[SCAN] ordered Sn0.5Ge0.5SSe (Pm), two-dimensional crystal, 2 ML (remark: doubtful): VBM depth below vacuum = 6.48 eV
[DFT (LDA)] ZrO2 (Pca21), (100) surface, 5.2 Å film: VBM depth below vacuum = 7.67 eV
[DFT (PBE)] GeS4Zn2(101) surface (I-42m), slab thickness = 14.0 Å: VBM depth below vacuum = 6.20 eV
[RPBE] ordered LiCl0.5I0.5(11-20) surface (R-3m), slab thickness = 6.0 Å: VBM depth below vacuum = 5.42 eV